Simulation summary

We ran MACE-MPA-0 (machine-learned potential) on Ir8Mg5CdSi2 in Amm2 and found that its θD from elastic constants is 332.5 K. When the (0 1 0) face of Y₂Zr₂O₇ (yttrium zirconium oxide) in C2/m (4.7 Å film) is calculated with HSE06, the mean nearest-neighbour distance is 2.006 Å, the z_max − z_min of the slab's atomic positions is 3.294 Å and the minimum interatomic distance is 1.938 Å. We ran r²SCAN+rVV10 on CdPb₂O₂BrCl in P1̄ and found that its hole eff. mass (directional harmonic avg.) is 1.204 m_e and its mixing energy relative to Pb₂CdO₂Cl₂ and Pb₂CdO₂Br₂ in the C2/m structure is 1.599 meV per atom. When a 2D slab of Hf₄SSe₆Te in Cm (1 layer) is calculated with rVV10, the electron affinity (EA) is 5.00 eV. We ran PBEsol+DMFT on the (1 1 0) face of Fe-Al compound Fe₂Al in I4₁/amd (5.0 Å film) and found that its largest persistent d-electron local moment in the paramagnet is 2.458 μ_B and its highest instantaneous on-site magnetic moment of the d electrons is 2.696 μ_B. We ran HSE06 on Cu-site vanadium in CuBC₄N₄ in P4̄3m (1 in 4) (remark: doubtful: the run may have ended in a false, metastable or unconverged electronic or spin state) and found that its calculated max. energy gap near EF is 1.600 eV. When a neutral C monovacancy (V_{C}) (site 5 of 6) in MoWSi₄C₆ in P3m1 (48-atom cell, from the pure elements) is calculated with TM (remark: doubtful: it includes the strain energy of another functional's geometry), the defect formation enthalpy ΔHf is 1.62 eV. When Rh-site Fe (Fe_{Rh}) in La-Rh-Zn compound LaRh₂Zn₃ in P6/mmm (1 in 12) is calculated with PBEsol, the N(E) within ~0.4 eV of EF is 0.608 states/eV per atom, the spin polarization near the Fermi level is -12.72 %, the net magnetic moment of the simulation cell (spin only) is 2.345 μ_B and the highest spin moment of any atom is 2.498 μ_B. We ran r²SCAN+SOC on the (110) surface of La5P4S in I4/mmm (11.9 Å film) and found that its WF is 2.95 eV. We ran PBEsol on Hf-site Na (Na_{Hf}) in HfTi₃Nb₂N₆ (hafnium titanium niobium nitride) in P4/mmm (1 in 4) and found that its N(E) within ~0.4 eV of EF is 0.399 states/eV per atom. We ran r2SCAN on Ta3Ti2VC6 in P-1 and found that its N(E) within ~0.4 eV of EF is 0.344 states/eV per atom. When Cd-site Zn (Zn_{Cd}) in a sheet of CdI₂ (cadmium iodide) (1 in 16) is calculated with HISS, the VBM depth below vacuum is 7.35 eV. We ran r2SCAN on a Pt₂GeBi(1 0 0) slab in Pbcm (7.8 Å film) and found that its N(E) within ~0.2 eV of EF is 0.527 states/eV per atom. We ran OFR2 on the (1 0 0) face of Au-Sn compound Au₃Sn₂ in Fdd2 (8.6 Å film) and found that its WF is 4.42 eV. When a neutral P-on-I antisite (P_{I}) in Ba₂PI in R3̄m (28-atom cell) is calculated with r2SCAN (remark: doubtful), the highest spin moment of any atom is 1.049 μ_B. When a neutral Bi vacancy in Pd9CuBi2 in P4/mmm (24-atom cell) is calculated with PBEsol, the N(E) within ~0.4 eV of EF is 0.884 states/eV per atom. We ran rev-vdW-DF2 on Bi substituting for Te in HfSnS2Te2 in Imma (1 in 8) and found that its N(E) within ~0.4 eV of EF is 0.275 states/eV per atom. When the (0 0 1) face of Au-Ag-In compound Au₆Ag₅In in Immm (18.2 Å film) is calculated with r2SCAN, the N(E) within ~0.2 eV of EF is 0.277 states/eV per atom. When the (112̄0) face of Sc-Zr-Zn compound Sc₂Zr₃Zn₂ in R3m (4.8 Å film) is calculated with r2SCAN, the surface energy σ is 1.48 J m-2. When Bi₄SO₃Te₂ in C222 is calculated with SevenNet-l3i5 (machine-learned potential), the highest Gamma-point phonon wavenumber of the calculated cell is 396.0 cm⁻¹. We ran r2SCAN on Sr-site K (K_{Sr}) in SrAgSi (strontium silver silicide) in P6₃/mmc (1 in 8) and found that its N(E) within ~0.4 eV of EF is 0.697 states/eV per atom. We ran r2SCAN on Tl substituting for In in In6Ga2PtO8 in Fm-3m (1 in 12) and found that its unit cell dimension a is 10.06 Å, its mean dopant-site bond length (CN = 5) is 2.415 Å and its change in cell volume per atom is 0.796 %. We ran r2SCAN on Ni₁₅Sn₄Sb (nickel tin antimonide) in P4/mmm and found that its unit cell dimension a is 3.688 Å and its length of lattice vector c is 18.43 Å. When Ru5Ni3 in P-6m2 is calculated with PBEsol+DMFT, the largest persistent d-electron local moment in the paramagnet is 0.184 μ_B and the highest instantaneous on-site magnetic moment of the d electrons is 1.583 μ_B. When the Ag-Cu-Au-Sn compound AgCuAu₂Sn₂ in Immm is calculated with PET-OMat-S (machine-learned potential) (remark: without LO-TO splitting), the highest Γ-point phonon frequency is 150 cm⁻¹. When a sheet of MgV2Cl6 in C2/m (1 layer) is calculated with r²SCAN+D3(BJ) (remark: not the ground state), the magnetization M is 0.67 Bohr magnetons per atom. When BaCoAuP (barium cobalt gold phosphide) in P4/nmm is calculated with BEEF-vdW, the N(E) within ~0.2 eV of EF is 0.635 states/eV per atom, the spin polarization near the Fermi level is 18.59 % and the highest spin moment of any atom is 0.416 μ_B. We ran PBEsol on the (0 1 0) face of InAl₂Sb₃ (indium aluminum antimonide) in Imm2 (6.7 Å film) and found that its calculated electronic band gap is 0.00 eV. We ran PBEsol on Ir4CuAuZn6 in C2/m (remark: doubtful: it relaxed to a cell whose proportions differ from the given one's by over 8%) and found that its calculated electronic band gap is 0.00 eV. We ran HSE06 on the Ta-Ru-Fe-Al compound TaRuFeAl in F4̄3m and found that its CBM effective mass is 0.24 m_e. We ran HISS on the (1 1 0) face of Mn-Co-Al compound MnCo₄Al₅ in P4/mmm (6.0 Å film) and found that its calculated electronic band gap is 0.00 eV. When YIrGe (yttrium iridium germanide) in Pnma is calculated with r²SCAN+SOC (remark: doubtful: it includes the strain energy of another functional's geometry), the formation enthalpy is -1.02 eV atom⁻¹.